Within r2SCAN, monoclinic C2CrV4Zr (C2/m) (m/n superlattice, m = 2, n = 2) is found to have a density of states N(E) averaged over approximately EF ± 0.4 eV of 0.631 states/eV per atom.
tetragonal GeLa2Lu2OSi (P4/mmm) (m/n superlattice, m = 2, n = 2) was studied in HSE06, where its density of states N(E) averaged over approximately EF ± 0.4 eV equals 0.603 states/eV per atom.
Within MS-B86bl, hexagonal Cu3MoNi3Ta (P-6m2) (m/n superlattice, m = 1, n = 1) is found to have a density of states N(E) averaged over approximately EF ± 0.4 eV of 1.021 states/eV per atom.
Ti6NbMoCu4 (Pmmm) (2 + 2 superlattice) was studied in HSE06, where its density of states N(E) averaged over approximately EF ± 0.4 eV equals 0.676 states/eV per atom, its spin polarization P close to the Fermi level equals -2.84 % and its maximum atom-resolved spin moment equals 1.102 Bohr magnetons.
orthorhombic MnNb5 (Cmmm) was studied in LDA, where its density of states N(E) averaged over approximately EF ± 0.4 eV equals 1.049 states/eV per atom.
Within WC, orthorhombic Fe2InY2 (Cmmm) is found to have a density of states N(E) averaged over approximately EF ± 0.4 eV of 0.951 states/eV per atom.
tetragonal CoNi (P4/nmm) (m/n superlattice, m = 2, n = 2) was studied in PBEsol, where its density of states N(E) averaged over approximately EF ± 0.4 eV equals 1.196 states/eV per atom, its spin polarization P close to the Fermi level equals -59.90 %, its maximum atom-resolved spin moment equals 1.603 Bohr magnetons, its MAE per atom (> 0 for easy axis) equals -0.017 meV per atom, its magneto-crystalline anisotropy energy (MAE) per volume (positive values favour an easy axis) equals -0.270 MJ/m³ and its orbital contribution to the magnetic moment of the most magnetic element equals 0.070 Bohr magnetons. As measured, Co0.5Ni0.5 (alloy, Fm-3m) has a magnetic anisotropy constant of -0.0108 MJ/m³ (293 K, K1; composition in %). As measured, CoNi (Fm-3m) has an ordered moment of 1.8 μB (for Co, neutron diffraction).
Within MVS, HfZrW2Si2 (Fmm2) is found to have a density of states N(E) averaged over approximately EF ± 0.4 eV of 0.608 states/eV per atom.
Within LDA, MoRh (P4/mmm) is found to have a density of states N(E) averaged over approximately EF ± 0.4 eV of 0.643 states/eV per atom.
cubic CoIrLiSi (F-43m) (m/n superlattice, m = 1, n = 1) was studied in HSE06, where its density of states N(E) averaged over approximately EF ± 0.4 eV equals 0.213 states/eV per atom, its shear modulus (VRH average) equals 135.9 GPa, its E_VRH equals 339.0 GPa, its highest Γ-point phonon frequency of the simulation cell equals 549.2 1/cm, its VRH Poisson's ratio equals 0.247 and its longitudinal sound velocity vl (polycrystalline) equals 6.105 km s⁻¹.
Within optPBE-vdW, tetragonal MnNiS2 (P-4m2) is found to have a density of states N(E) averaged over approximately EF ± 0.4 eV of 0.756 states/eV per atom.
Within PBEsol, orthorhombic CoMnSi (Pnma) is found to have a density of states N(E) averaged over approximately EF ± 0.4 eV of 0.735 states/eV per atom, a spin polarization P close to the Fermi level of -17.19 % and a maximum atom-resolved spin moment of 2.714 Bohr magnetons. As measured, it has an ordered moment of 2.6 μB (TiNiSi type, for Mn).
W2Rh4CuNi (P4/mmm) (1 + 1 superlattice) was studied in r2SCAN, where its density of states N(E) averaged over approximately EF ± 0.4 eV equals 0.649 states/eV per atom.
tetragonal Cd6LaY (P4/mmm) (m/n superlattice, m = 1, n = 1) was studied in AM05, where its density of states N(E) averaged over approximately EF ± 0.4 eV equals 0.363 states/eV per atom.
Within GFN1-xTB (tight binding), monoclinic SSeZr4 (C2/m) is found to have a density of states N(E) averaged over approximately EF ± 0.4 eV of 4.199 states/eV per atom.
Within r2SCAN, NiPtZn6 (P4/nmm) (2 + 2 superlattice) is found to have a density of states N(E) averaged over approximately EF ± 0.4 eV of 0.250 states/eV per atom.
Within LDA+U+SOC, hexagonal DyH3 (P6_3/mmc) is found to have a density of states N(E) averaged over approximately EF ± 0.4 eV of 0.045 states/eV per atom, a maximum atom-resolved spin moment of 4.844 Bohr magnetons and a largest orbital moment magnitude on any atom of 3.902 Bohr magnetons.
Within LDA, tetragonal BaCu6Si2Sr (P-4m2) (m/n superlattice, m = 1, n = 1) is found to have a density of states N(E) averaged over approximately EF ± 0.4 eV of 0.415 states/eV per atom.
Na2TiCrSe4 (P2/m) was studied in PBEsol+SOC, where its density of states N(E) averaged over approximately EF ± 0.4 eV equals 0.429 states/eV per atom, its maximum atom-resolved spin moment equals 3.146 Bohr magnetons and its largest orbital moment magnitude on any atom equals 0.020 Bohr magnetons.
Within rev-vdW-DF2, rhombohedral NbSe2 (R3m) is found to have a density of states N(E) averaged over approximately EF ± 0.4 eV of 0.619 states/eV per atom.
Within PBEsol, orthorhombic B4Mo2NbV (Amm2) is found to have a density of states N(E) averaged over approximately EF ± 0.4 eV of 0.417 states/eV per atom.
tetragonal Au3HfRhTi (P4mm) (m/n superlattice, m = 1, n = 1) was studied in r2SCAN, where its density of states N(E) averaged over approximately EF ± 0.4 eV equals 0.570 states/eV per atom.
tetragonal Cu2MgSe4Sn (P-42m) was studied in r2SCAN, where its density of states N(E) averaged over approximately EF ± 0.4 eV equals 0.223 states/eV per atom.
Within LDA, tetragonal Mn2Ni2Pt (P4/m) (m/n superlattice, m = 1, n = 1) is found to have a density of states N(E) averaged over approximately EF ± 0.4 eV of 0.947 states/eV per atom, a spin polarization P close to the Fermi level of 26.42 % and a maximum atom-resolved spin moment of 3.318 Bohr magnetons.